DFT (PBEsol) predicts that a 4-atom Nb cluster on β-Si₃N₄(101̄0) with 4.5 NH₂ and 4.5 NH per nm² (lowest total energy among the structures sampled, no cluster-surface reaction) (remark: the same calculation in r2SCAN+rVV10 missed its lab check; may include a change of the surface itself; rests on an intact structure that is metastable against reacting with the surface) has an energy to detach one atom as an isolated adatom of 3.48 eV.
r2SCAN+rVV10 predicts that a supported Ni_3 cluster on the θ-TaN(0001) surface with a complete NH layer in the next N positions (lowest total energy among the structures sampled, no cluster-surface reaction) (remark: this method missed its lab check; a much lower form counts as reacted only by a slightly stretched bond; rests on an intact structure that is metastable against reacting with the surface; the program warned about an electronic state; the slab's magnetism may be an artefact; an idealized termination) has an energy to detach one atom as an isolated adatom of 2.00 eV.
rev-vdW-DF2 gives a 5-atom Pd cluster on monolayer MoTe2 (lowest form found, unreacted with the surface) (remark: the same calculation in r2SCAN+rVV10 missed its lab check; rests on an intact structure that is metastable against reacting with the surface) an energy to detach one atom as an isolated adatom of 0.37 eV and an energy to split into adsorbed clusters of 3 and 2 atoms of 0.83 eV.
r2SCAN+rVV10 gives a 3-atom iron cluster supported on monolayer HfS₂ in the 1T phase (lowest total energy among the structures sampled, no cluster-surface reaction) (remark: this method missed its lab check; a much lower form may have been missed; rests on an intact structure that is metastable against reacting with the surface; the heaped form may be barely stable, or a saddle) an energy to detach one atom as an isolated adatom of -0.10 eV.
r2SCAN+rVV10 gives a 4-atom manganese cluster supported on monolayer PtSe₂ in the 1T phase (lowest total energy among the structures sampled, no cluster-surface reaction) (remark: this method missed its lab check; rests on an intact structure that is metastable against reacting with the surface; its magnetic state differs between methods) an energy to detach one atom as an isolated adatom of 1.19 eV, a binding energy per atom against free atoms (positive if bound) of 2.03 eV and an energy to split into adsorbed clusters of 2 and 2 atoms of -0.57 eV.
RPBE gives Fe_4 cluster on the clean RuO₂(110) surface (lowest total energy among the structures sampled, no cluster-surface reaction) (remark: the same calculation in r2SCAN+rVV10 missed its lab check; rests on an intact structure that is metastable against reacting with the surface; the slab's magnetism may be an artefact) an energy to detach one atom as an isolated adatom of 0.40 eV.